L-Mg2NF | r2SCAN+D3 | magnetization M 0.00 μB per atom
Na2B2Se7 (C2/c) | r2SCAN+rVV10 (remark: without LO-TO splitting) | highest Γ-point phonon frequency 681 cm⁻¹
rock-salt RbCl | HSE06 | calculated minimum vertical gap between the valence and conduction bands 6.18 eV | ρ 2.72 g cm⁻³; vs observed: band gap 8.2 eV (NaCl type), density 2.8 g/cm³ (cubic, given as specific gravity)
La3PbO (Pm-3m) | isotropic Eliashberg theory in r2SCAN | Tc (iso. Eliashberg, r2SCAN) 4.1 K
Ir2LiGe (Fm-3m) | r2SCAN | enthalpy of formation -0.43 eV atom⁻¹
Rh3La2Si5 (Ibam) | PBEsol | PBEsol orientation-averaged coefficient of linear thermal expansion α at 300 K in the full quasiharmonic approximation 8.3 10⁻⁶/K | fraction of the positive thermal expansion canceled by negative-Grüneisen modes at 300 K (PBEsol) 6 %
Sn2LuCsO6 (Cmcm) | HSE06 | calculated minimum vertical gap between the valence and conduction bands 4.58 eV
BiNa6TeF (Cmcm) | r2SCAN | enthalpy of formation -1.22 eV atom⁻¹
CdCaGe (P4/nmm) | PBE | enthalpy of formation -0.45 eV atom⁻¹
GaMgY (P-62m) | r2SCAN | calculated energy band gap 0.00 eV
WTeO6 (R-3) | r2SCAN | electronic dielectric constant 5.32 | min ω_opt(Γ) 182 cm⁻¹ | highest Γ-point phonon frequency including LO–TO splitting 974 cm⁻¹
Mn2MgN2 (C2/m) | HSE06 | calculated energy band gap 0.00 eV